{"formula": "magnesium-doped ZnO, rocksalt phase, doping level 50% of cation sites", "case": "stress-free, one quasi-random Zn24Mg24O48 cell", "xc": "GGA-PBEsol", "remark": "not checked against measurements", "a-axis lattice parameter [Å]": 4.240}
{"formula": "zinc blende ZnO co-doped with 4.17% Li and 4.17% Ga on the cation sites", "case": "stress-free, one quasi-random Zn44Li2Ga2O48 cell", "xc": "GGA-PBEsol", "remark": "not checked against measurements", "a-axis lattice parameter [Å]": 4.540}
{"formula": "vacancy-compensated Zn-doped Pca2₁ ZrO2, Zn on 3.12% of cation sites and vacancies on 1.56% of O sites", "case": "stress-free, one quasi-random Zr31ZnO63 cell", "xc": "r²SCAN+rVV10", "remark": "not checked against measurements", "a-axis lattice parameter [Å]": 5.264, "unit-cell edge b [Å]": 5.058, "unit-cell dimension along the c axis [Å]": 5.095}
{"formula": "wurtzite Ga0.75Sc0.25N doped with 16.7% Gd on the cation sites", "case": "stress-free, one quasi-random Ga28Sc12Gd8N48 cell", "xc": "HSE06 hybrid DFT", "remark": "not checked against measurements", "a-axis lattice parameter [Å]": 3.400, "unit-cell dimension along the c axis [Å]": 5.247}